Compound, Symmetry, System, Method, Result
BaLa2O2, I4/mmm, (001) surface, r2SCAN, work function 2.26 eV
In2SnO5, Pnma, (011) surface, r2SCAN, surface energy γ 1.19 J m-2
YCu4In, #216, -, r2SCAN, calculated band gap 0.00 eV
Sr24W7MoO48, #2, -, r2SCANh, mass density 6.22 g cm⁻³; energy relative to competing phases 0 meV/atom
Al2Te2S, Pmmn, -, G0W0 from r2SCAN, calculated G0W0 band gap 3.06 eV
ordered Sn0.5Ge0.25Si0.25, #122, -, HSE06, enthalpy of formation 0.09 eV per atom
MnAl5 (11-20), #167, -, r2SCAN, surface energy γ 1.01 J m-2
Rh13Pt3 (111), #38, -, r2SCAN, adsorption energy E_ads of O at the r2SCAN level 0.10 eV; r2SCAN-calculated adsorption energy E_ads for CO -2.25 eV; atomic oxygen adsorption energy minus CO adsorption energy from the r²SCAN meta-GGA 2.345 eV
PrAgAl, #44, -, r2SCAN, mean E_vac for a set of vacancies 1.67 eV
MoPt3Si4, #62, N_i center, r2SCAN, interstitial nitrogen binding energy -0.92 eV; effective volume of one added nitrogen atom 8.5 Å^3; N-induced change in net cell magnetic moment (one atom added) 0.00 μB
BaY2ZnO5, Pnma, -, r2SCAN, shear modulus 68 GPa; Young's modulus 175 GPa
YHfSn, #139, -, r2SCAN, mass density 8.25 g cm⁻³; energy relative to competing phases 47 meV/atom; cohesive energy (E_coh) 5.18 eV per atom; DOS at E_F 0.58 per eV per atom